Calculations on F on O's site next to N on O's site in hexagonal La2O3 in P-3m1 (charge -1, spin 1/2, on the O site with 6 La at a mean 2.73 Å and the O site with 4 La at a mean 2.39 Å, about Cs symmetry, nucleus: La with 6 O at 2.37 to 2.97 Å and 1 N at 2.40 Å, 3.82 Å from the atom with the most spin) with HSE06 hybrid DFT (remark: hardly checked against measurements for such a metal; this charge is never the stable one; the defect's images may have set the spin's place; the orbital term is left out, and may be large; the isotropic part lacks core polarization) yield an isotropic HFCC for lanthanum-139 of -7.29 MHz and a b(¹³⁹La) (A∥ = a_iso + 2b) of 5.68 MHz.